Simulation summary

AlO₂₂Sr₂V₁₁ in No. 38 by r2SCAN+U → average atomic basin volume of strontium from Bader analysis 16.3 Å³, average atomic basin volume of aluminum from Bader analysis 3.6 Å³, average atomic basin volume of vanadium from Bader analysis 7.5 Å³, average atomic basin volume of oxygen from Bader analysis 11.9 Å³
Y5Ag2In in I4/mcm by r2SCAN meta-GGA → volume per atom 27 Å³/atom
CrGd₆S₁₄Si₂ in No. 1 by r2SCAN meta-GGA → net magnetization 0.0 Bohr magnetons per atom
Cr₂FeO₂₄P₆Ti₃ in No. 1 by r2SCAN+U → bulk-to-shear modulus ratio 2.43, longitudinal sound velocity vL 7.65 km s⁻¹, sound velocity vT (shear mode) 3.94 km s⁻¹, mean sound velocity vm 4.42 km s⁻¹, Debye temperature (ΘD) 569 K, minimum lattice thermal conductivity κ_min 1.6 W/m·K